Within DFT (PBEsol), MgCdMo2N4 in P-3m1 is found to have a ΔH_f of -0.58 eV per atom.
Within PET-OMat-S (machine-learned potential), Cu2MgSiS4 in I-42m (biaxial ε_∥ = +1.5%, (001) plane) is found to have a strain energy of 2.418 meV atom⁻¹ and a direction-averaged in-plane stress σ_ip (positive for tension) of 1.300 GPa.
Within DFT (PBEsol), GaCo2Y2 in Immm is found to have a ΔH_f of -0.42 eV per atom.
AlGa2ScN4 in I-4 was studied in GAM, where its orientationally averaged electronic relative permittivity ε_r,∞ equals 5.676, its polarization-averaged long-wavelength refractive index equals 2.382 and its signed birefringence (n_ε − n_ω) equals 0.005.
NiPtAl2 in P4/mmm (-0.8% uniaxial strain along [001]) was studied in DFT (r2SCAN) (remark: without LO-TO splitting), where its highest phonon wavenumber at q = 0 (without LO–TO splitting) equals 343 1/cm.
Within TM, Ca4N2BrI in R-3m is found to have a directional harmonic mean hole mass ⟨1/m_h*⟩⁻¹ of 0.836 m_0.
TlCaSbCl6 in P312 was studied in DFT (PBEsol), where its C33 equals 14.17 GPa, its C44 equals 7.24 GPa, its Poisson's ratio from the Hill-averaged bulk and shear moduli equals 0.345, its polycrystalline longitudinal sound velocity equals 2.635 km/s, its aggregate shear-wave velocity V_S equals 1.280 km/s and its Debye temperature from elastic constants equals 135.3 K.
Within hybrid DFT (HSE06), Rh7W in Fm-3m (remark: without LO-TO splitting) is found to have a highest phonon wavenumber at q = 0 (without LO–TO splitting) of 253 1/cm.
ZnHf4GeC2 in P-6m2 was studied in DFT (r2SCAN), where its ΔH_f equals -0.78 eV per atom.
Sn3Ge in C2/m was studied in HISS, where its density of electronic states g(E) within roughly 0.4 eV on either side of the Fermi level equals 0.042 states/eV per atom.
BiInRb2 in Cmcm was studied in hybrid DFT (HSE06), where its density of electronic states g(E) within roughly 0.2 eV on either side of the Fermi level equals 0.678 states/eV per atom.
CdAlPSe in R3m (on the lattice of CdAlAsSe) was studied in DFT (PBEsol) (remark: doubtful), where its orientationally averaged electronic relative permittivity ε_r,∞ equals 8.256 and its polarization-averaged long-wavelength refractive index equals 2.873.
Within DFT (PBEsol), AuPt in P4/mmm (superlattice with 1/1 periodicity) is found to have a resistivity ρ at 300 K of 5.4 micro-ohm cm. In experiments on Au0.5Pt0.5 (alloy), the resistivity is 43.5 μΩ cm (quenched single-phase solid solution, approximate maximum near 50% Au).
Zn2Mg2Na4SbAs3 in Fmm2 was studied in PET-OMAD-S (machine-learned potential), where its mean atomic volume equals 22.7 A^3/atom.
SiSn in Pmma ((001) biaxial strain, ε_∥ = +3.6%, ε_⊥ = 0) was studied in vdW-DF-C09, where its strain energy equals 25.17 meV atom⁻¹ and its direction-averaged in-plane stress σ_ip (positive for tension) equals 3.864 GPa.
AlZnLa in Imm2 was studied in WC, where its density of electronic states g(E) within roughly 0.2 eV on either side of the Fermi level equals 0.546 states/eV per atom.
PbBeSb2 in I-42d ((100) biaxial strain, ε_∥ = +2%, ε_⊥ = 0) was studied in DFT (PBEsol), where its lowest zone-centre optic mode frequency (negative when imaginary) equals 42.86 1/cm.
Within DFT (PBEsol), Ca2RbCsSb2 in P4mm (remark: without LO-TO splitting) is found to have a highest phonon wavenumber at q = 0 (without LO–TO splitting) of 195 1/cm.
GaAlIn2S4 in C2 was studied in DFT (PBEsol), where its lowest zone-centre optic mode frequency (negative when imaginary) equals 28.71 1/cm, its orientationally averaged electronic relative permittivity ε_r,∞ equals 7.631 and its polarization-averaged long-wavelength refractive index equals 2.762.
InGeCrF6 in P3 (under uniaxial strain of +1.5% in the [11-20] direction, other dimensions fixed) was studied in TPSSh, where its calculated energy gap equals 2.99 eV.
Within hybrid DFT (HSE06), Pt4IrCo in C2/m is found to have a magnetic moment per atom of 0.75 μ_B/atom.
Within DFT (PBEsol), Pb2Ge3C in Cm is found to have a density of electronic states g(E) within roughly 0.2 eV on either side of the Fermi level of 0.150 states/eV per atom.
Within hybrid DFT (HSE06), BiTlLi2O4 in I-42m is found to have a mean atomic volume of 13.3 A^3/atom.
Within DFT (PBEsol), AuSr2P in R-3m is found to have a calculated lowest direct band-gap energy E_dir of 0.410 eV.
MgLaZn2Ga in I-4m2 was studied in rSCAN, where its density of electronic states g(E) within roughly 0.2 eV on either side of the Fermi level equals 0.500 states/eV per atom.
Within PET-OMAD-S (machine-learned potential), Zr2HfAs4 in I-42d is found to have a shear modulus (VRH average) of 62.05 GPa, a VRH Young's modulus of 159.1 GPa, a maximum phonon frequency at Γ (simulation cell) of 214.5 1/cm, an enthalpy of mixing ΔH_mix from the I-43d end members Hf3As4 and Zr3As4 of 0.290 meV atom⁻¹, a Poisson's ratio from the Hill-averaged bulk and shear moduli of 0.282 and a polycrystalline longitudinal sound velocity of 4.955 km/s.
Within r2SCAN+D3(BJ), Al2Sc2GeO8 in C2/m is found to have an orientationally averaged electronic relative permittivity ε_r,∞ of 3.673 and a polarization-averaged long-wavelength refractive index of 1.917.
Cd2AgSc in Fm-3m ((111) biaxial strain, ε_∥ = +1.6%, ε_⊥ = 0) was studied in HSEsol, where its lowest zone-centre optic mode frequency (negative when imaginary) equals 97.06 1/cm.
Within r2SCAN+D3(BJ), TiAgNaRb2Se4 in C222 is found to have a ΔH_f of -1.23 eV per atom.
Within hybrid DFT (HSE06), Ga2CuAgSe2Te2 in C2 is found to have a calculated energy gap of 1.18 eV.
Within DFT (PBEsol), Mg3Cd4S5Se2 in R3m is found to have a mean atomic volume of 24.8 A^3/atom.
Mg2Hg3Se3Te2 in R3m (-1.5% biaxial strain in the (0001) plane) was studied in PBEsol+D3(BJ), where its strain energy equals 2.928 meV atom⁻¹ and its direction-averaged in-plane stress σ_ip (positive for tension) equals -1.160 GPa.